Simulation summary

When Li₂RbCsSe₂ (P4mm) is calculated with DFT-HSE06, the conduction-band effective mass is 0.28 m₀. When Be3ZnS2Se2 (R3m) is calculated with WC, the conduction-band effective mass is 0.38 m₀. We ran DFT-PBEsol on LuScSe2O6F2 (Pm) and found that its conduction-band effective mass is 2.11 m₀. When YAsO₂F₂ (P4̄m2) is calculated with DFT-PBEsol, the conduction-band effective mass is 0.65 m₀. We ran TASK on LaBN2 (R-3m) and found that its conduction-band effective mass is 1.72 m₀. When SnSi₄C₅ (I4̄m2) is calculated with GFN1-xTB (tight binding), the conduction-band effective mass is 0.44 m₀. When WZnN₂ (P6₃/mmc) is calculated with DFT-r2SCAN, the conduction-band effective mass is 0.46 m₀. We ran DFT-PBEsol on Na₂TeSOF₄ (Cm) and found that its conduction-band effective mass is 0.90 m₀. When ZnCd₃BeTe₅ (R3m) is calculated with DFT-r2SCAN, the conduction-band effective mass is 0.12 m₀. We ran MVS on Pb₂SiS₄ (P2₁/m) and found that its conduction-band effective mass is 0.41 m₀. We ran optB88-vdW on ScLaCS (R3m) (remark: doubtful: the gap is so narrow that the bands may be inverted) and found that its conduction-band effective mass is 0.44 m₀. When TiBaN₂ (P4/nmm) is calculated with GAM (remark: doubtful), the conduction-band effective mass is 0.30 m₀.